lone platinum (Pt) atom on free-standing pristine monolayer h-BN, lattice stretched 6% in both in-plane directions, at its adsorption site by r2SCAN+rVV10 => Q_B(Pt) -0.08 e, Hirshfeld spin moment of Pt 0.00 Bohr magnetons, net spin moment 0 Bohr magnetons, r_min(Pt–N) 1.98 Å
Cu-Al compound CuAl₂ (I4/mcm), Pt_Al defect by r2SCAN => net Bader charge of platinum -1.91 e, Pt magnetic moment 0.0 Bohr magnetons, defect relaxation volume -2.7 Å3, shortest platinum-aluminum distance 2.51 Å, shortest platinum-copper distance 2.70 Å
one Pt atom on free-standing graphene with a single C vacancy, at 2% biaxial tension, where it lands by r2SCAN+rVV10 => Q_B(Pt) 0.33 e, Hirshfeld spin moment of Pt 0.00 Bohr magnetons, net spin moment 0 Bohr magnetons, r_min(Pt–C) 1.91 Å
Pt atom dissolved interstitially in amorphous W₂N, optimized from starting points in the largest free-volume pockets, avg. over sites by r2SCAN (remark: a learned potential made the glass) => atoms-in-molecules (AIM) charge on Pt at the saddle of the easiest diffusion jump -0.70 e, Bader volume of Pt at the saddle point of the lowest-barrier hop 19.6 Å3, atomic magnetic moment of Pt at the saddle of the minimum-barrier hop 0.0 Bohr magnetons, shortest interatomic distance to Pt at the saddle point of the minimum-barrier jump 2.19 Å
Pt adatom on suspended single-layer 1H-MoS₂ with a single Nb_Mo substitution, at its adsorption site by r2SCAN+rVV10 => Q_B(Pt) 0.09 e, Hirshfeld spin moment of Pt 0.19 Bohr magnetons, net spin moment 1 Bohr magnetons, r_min(Pt–S) 2.31 Å, r_min(Pt–Nb) 2.74 Å
platinum silicide Pt₂Si (I4/mmm) by r2SCAN => Bader charge of Pt (on the site beside 4 Si and 6 Pt) -0.80 e, Bader charge of Si (on the site beside 8 Pt) 1.60 e
Pt atom dissolved interstitially in amorphous Ti₄₂C₁₇N₄₁, optimized from starting points in the largest free-volume pockets, avg. over sites by r2SCAN (remark: a learned potential made the glass) => atoms-in-molecules (AIM) charge on Pt in its relaxed site -0.26 e, atoms-in-molecules (AIM) volume of Pt at its stable site 20.7 Å3, magnetic moment of Pt at rest (not at a saddle point) 0.0 Bohr magnetons, d_min(Pt–X) at rest, X = any neighbouring atom 2.04 Å
one platinum atom on an unsupported InSe monolayer with one selenium vacancy on the upper side, as adsorbed, bottom-side approach by r2SCAN+rVV10 => Q_B(Pt) -0.45 e, Hirshfeld spin moment of Pt 0.00 Bohr magnetons, net spin moment 0 Bohr magnetons, r_min(Pt–Se) 2.41 Å, r_min(Pt–In) 2.54 Å
uncovered (111) face of platinum, surface Pt atom (bonded to 9 Pt, and to C of the adsorbate; 0.1 Å above the adsorbate-free surface's top heavy atom) beside the adsorbed product of the step RuCp2 → C10H9Ru* + H* (RuCp2 dissociates at a C-H bond of a ring), adsorbate coverage of 0.94 per nm² by r2SCAN on r2SCAN+rVV10 geometries (remark: the program warned about the relaxation's electronic state; the product may have lower forms) => Bader atomic charge q(Pt) in the electronic ground state 0.08 e, Bader charge on Pt in the core-hole state, including the charge of the hole 0.10 e